DFT results

Q: What does MS2 give for Al2BAs3 (space group #156) (-1% uniaxial strain along [0001])?
A: The theoretical smallest valence-to-conduction band gap at the same k-point is 0.931 eV.

Task: estimate the DFT-PBEsol result for Na2KPS4 (space group #121).
Answer: hole effective mass m_h* harmonically averaged over directions 1.508 mₑ, C11 52.49 GPa, C12 15.16 GPa, C13 15.52 GPa and C33 28.93 GPa

Task: estimate the WC result for SrZn2Ge2 (space group #164).
Answer: E_form -0.20 eV atom⁻¹

Q: What does BEEF-vdW give for BiAlO2S (space group #99)?
A: The hole effective mass m_h* harmonically averaged over directions is 0.635 mₑ, the polycrystalline shear modulus in the Voigt-Reuss-Hill approximation is 51.04 GPa, the E_Hill is 131.9 GPa, the C11 is 190.8 GPa and the C12 is 114.8 GPa.

Task: estimate the optB86b-vdW result for α-cristobalite germanium(IV) oxide (+2.25% uniaxial strain along [100], other dimensions held).
Answer: theoretical smallest valence-to-conduction band gap at the same k-point 3.496 eV
Experiment gives unstrained GeO2 (rutile, P42/mnm) a band gap of 4.6 eV.

Task: estimate the DFT-HSE06 result for BaLaAuS3 (space group #63).
Answer: theoretical smallest valence-to-conduction band gap at the same k-point 2.710 eV

Task: estimate the DFT (LDA) result for CaAg2GeS4 (space group I222).
Answer: bulk modulus B 59 GPa

Q: What does BEEF-vdW give for Sc2HfCu (space group P4/mmm) (+0.5% uniaxial strain along [001])?
A: The electronic density of states near the Fermi level (within about 0.2 eV) is 1.110 states/eV per atom, the mean Fermi velocity ⟨v_F⟩ is 2.572 10⁵ m/s, the energy relative to the unstrained structure is 0.113 meV atom⁻¹ and the stress along the uniaxial loading direction (positive for tension) is 0.380 GPa.

Task: estimate the DFT-PBEsol result for Nb3W2Al (space group #123).
Answer: bulk modulus B 207 GPa

Q: What does DFT-r2SCAN give for MnCuGa (space group #194)?
A: The electronic density of states near the Fermi level (within about 0.2 eV) is 0.485 states/eV per atom, the spin polarization near E_F is -54.30 % and the maximum atom-resolved spin moment is 3.804 μB.

Q: What does optPBE-vdW give for K2PbBr4 (space group #12) (remark: doubtful: it relaxed to a cell whose proportions differ from the given one's by over 8%)?
A: The conduction-band effective mass is 0.63 mₑ.

Task: estimate the DFT-r2SCAN result for Ba2MgCa (space group #44).
Answer: theoretical energy gap 0.00 eV

Task: estimate the optB88-vdW result for TaSe2 (space group R-3m).
Answer: electronic density of states near the Fermi level (within about 0.2 eV) 0.590 states/eV per atom and mean Fermi velocity ⟨v_F⟩ 4.520 10⁵ m/s

Task: estimate the optB86b-vdW result for V3N (space group #182) (on the lattice of Fe3N).
Answer: electronic density of states near the Fermi level (within about 0.2 eV) 1.133 states/eV per atom

Q: What does DFT-r2SCAN give for InAl4SbAs4 (space group #44)?
A: The lowest zone-center optical phonon frequency (negative if imaginary) is 54.60 cm^-1.

Q: What does HSE12s+SOC give for Ti2TaAl3 (space group #10)?
A: The electronic density of states near the Fermi level (within about 0.4 eV) is 0.505 states/eV per atom.

Q: What does DFT-PBEsol give for wolframite-type ScNbO4 (space group P2/c) (+3% biaxial strain in the (001) plane) (remark: without LO-TO splitting)?
A: The highest-frequency Γ mode without LO–TO splitting is 777 cm^-1.

Q: What does AM05 give for Sn2GeSi (space group Pmm2) (+1.5% biaxial strain in the (001) plane)?
A: The electronic density of states near the Fermi level (within about 0.2 eV) is 0.069 states/eV per atom, the energy relative to the unstrained structure is 3.445 meV atom⁻¹ and the average in-plane stress (σ_xx + σ_yy)/2 (tensile > 0) is 1.290 GPa.

Task: estimate the DFT-PBEsol result for SnPbSi2O8 (space group #35).
Answer: E_form -1.94 eV atom⁻¹

Q: What does DFT-HSE06 give for orthorhombic palladium monosilicide (-2.4% biaxial strain in the (100) plane) (remark: without LO-TO splitting)?
A: The highest-frequency Γ mode without LO–TO splitting is 404 cm^-1.

Task: estimate the optB88-vdW result for Sr4N2HBr (space group #166) (remark: without LO-TO splitting).
Answer: highest-frequency Γ mode without LO–TO splitting 771 cm^-1

Q: What does N12 give for BeHgS2 (space group #8)?
A: The conduction-band effective mass is 0.23 mₑ.

Q: What does PET-MAD-S 1.6 (machine-learned potential) give for ScInAl2N4 (space group #115) (remark: without LO-TO splitting)?
A: The highest-frequency Γ mode without LO–TO splitting is 763 cm^-1.

Q: What does DFT-PBEsol give for PbCd5S6 (space group #146)?
A: The volume per atom is 26.0 Å3/atom.

Task: estimate the DFT-HSE06 result for SrCuPF (space group #129).
Answer: C33 88.54 GPa, C44 45.75 GPa, ν_H 0.276, v_L (polycrystal) 4.968 km s⁻¹, polycrystalline shear wave velocity 2.764 km s⁻¹ and θ_D^el 354.3 K

Task: estimate the DFT-r2SCAN result for Be2Zn3S3Te2 (space group #160).
Answer: volume per atom 20.8 Å3/atom

Task: estimate the DFT-PBEsol result for TaZrWMo (space group P4mm) (remark: without LO-TO splitting).
Answer: highest-frequency Γ mode without LO–TO splitting 228 cm^-1

Task: estimate the TPSS result for TaW5 (space group #65).
Answer: volume per atom 16.0 Å3/atom

Q: What does DFT-HSE06 give for CdGa2GeAs4 (space group #121)?
A: The volume per atom is 24.1 Å3/atom.

Task: estimate the DFT-HSE06 result for HfTiTaPd (space group #99) (remark: doubtful: it includes the strain energy of another functional's geometry).
Answer: E_form -0.34 eV atom⁻¹

Task: estimate the WC result for CsRbH2I4 (space group #97).
Answer: lowest zone-center optical phonon frequency (negative if imaginary) 19.25 cm^-1

Q: What does HSEsol give for In3Al2NP4 (space group #44)?
A: The theoretical smallest valence-to-conduction band gap at the same k-point is 0.823 eV.